First-principles data

Within PET-OMat-S (machine-learned potential), Mo₆SnPb in No. 200 is found to have an energy of mixing ΔE_mix (reference states: Mo₃Sn and Mo₃Pb, both in space group Pm-3n) of 2.447 meV/atom.